hydroxyl-terminated hexagonal La₂O₃(0001) with a surface OH density of 10.0 nm⁻², reaction O-H* + O-Ti(NMe2)3* → (O)2Ti(NMe2)2* + HNMe2 (later ligand exchange; following O-H* + Ti(NMe2)4 → O-Ti(NMe2)3* + HNMe2; the grafted Ti is bonded to one O and one OH of the surface), surface cell area 1.20 nm² / rev-vdW-DF2//r2SCAN+rVV10 (remark: not checked against measurements) / pre-desorption reaction energy (to adsorbed products): -0.01 eV
breakdown of SiH₃SiHSiH₃ already adsorbed on Si/Ti-terminated Ti₅Si₃(0001) into SiH₃SiH* and SiH₃* / r2SCAN+rVV10//rev-vdW-DF2 (remark: not checked against measurements; run without spin, with rev-vdW-DF2's change with spin added; the program warned about an electronic state) / ΔEr (each adsorbed species calculated separately): -1.20 eV
CNH* → NH* + C* on θ-CuAl₂(101) (Al/Cu termination) / optB88-vdW//rev-vdW-DF2 (remark: not checked against measurements; the surface itself rearranges) / ΔEr (each adsorbed species calculated separately): -0.73 eV
reaction Al(CH₃)₃* → Al(CH₃)₂* + CH₃* on Al/Sc-terminated Al₃Sc(111) precovered with 8.6 Cl per nm², 1.16 nm² surface supercell / RPBE//rev-vdW-DF2 (remark: this method puts whole depositions too far uphill; the layer rearranges into a higher form than its reference, and a lower one may exist) / ΔEr (each adsorbed species calculated separately): -0.27 eV
the reaction CH2CH* → CH2* + CH* on Al-terminated D023-ZrAl3(110) / r2SCAN+rVV10//rev-vdW-DF2 (remark: not checked against measurements) / ΔEr (each adsorbed species calculated separately): -0.58 eV
reaction Ir(EtCp)(chd)* + O* → Ir(cyclo[CH2CHCHCHCHCH])(EtCp)* + OH* on Ir(100), chd: 1,3-cyclohexadiene / optB88-vdW//rev-vdW-DF2 (remark: this method puts whole depositions too far uphill; an adsorbed state has a lower form, perhaps behind a barrier; an adsorbate's ring lies on the surface, and has nearly left its metal) / ΔEr (each adsorbed species calculated separately): -3.75 eV
reaction MoO2(acac)2* + O* → MoO2(acac)* + CH3C(O)2CHC(CH3)O* on Mo(321), acac: acetylacetonate / rev-vdW-DF2 (remark: this method puts whole depositions too far uphill) / ΔEr (each adsorbed species calculated separately): -0.61 eV
bare alpha-Al₂O₃(0001), ligand transfer O* + COCl2 → O-COCl* + Cl*, which hands Cl to a top Al atom (originally bonded to 3 O), surface unit cell of 1.37 nm² / r2SCAN+rVV10 (remark: not checked against measurements; includes a rearrangement of the surface) / reaction energy from the separated reactants to the product: -2.46 eV
cyclo[C(CHCH)CHCHCHCH]* → cyclo[C(CHC)CHCHCHCH]* + H* on Al/Ru-terminated RuAl(110) / rev-vdW-DF2 (remark: not checked against measurements) / ΔEr (each adsorbed species calculated separately): -0.06 eV
conversion of adsorbed NH₃ to adsorbed NH₂ plus adsorbed hydrogen on Ru(0001) covered beforehand by 1.3 COD per nm², 1.59 nm² cell, cod: 1,5-cyclooctadiene / rev-vdW-DF2 (remark: not checked against measurements) / ΔEr (each adsorbed species calculated separately): -0.25 eV
the reaction NiCl2* + Al* → AlCl* + NiCl* on Ni(111) / rev-vdW-DF2 (remark: this method puts whole depositions too far uphill) / ΔEr (each adsorbed species calculated separately): -0.39 eV
(110)-oriented InAs with a clean surface, etch step (*AsH)(*Cl)InCl2 → the surface without it + InCl3(g) (InCl3 leaving; once the site has reacted with 3 HCl), surface unit cell of 1.57 nm² / ωB97M-V//r2SCAN+rVV10 (remark: not checked against measurements) / ΔE_rxn (to separated products): 1.88 eV / desorption energy (E_des) of the gas-phase product: 1.88 eV